Simulation summary

Formula & Case & Functional & Remark & Hafnium 5d content of the orbital containing the added electron in the relaxed negative ion [%] & Hafnium 6s content of the orbital containing the added electron in the relaxed negative ion [%] & Carbon 2p content of the orbital containing the added electron in the relaxed negative ion [%] & Portion of the geometry-optimised anion's extra-electron orbital falling outside the shells occupied in the free atoms [%] & rms radius of the added electron's orbital at the anion equilibrium geometry [Å] \\
\hline
gaseous Hf(iPr)(NMe2)3 & name: tris(dimethylamido)(isopropyl)hafnium & ωB97M-V//ωB97X-D3(BJ) & the ion is at best metastable & 66 & 16 & 5 & 7 & 2.1 \\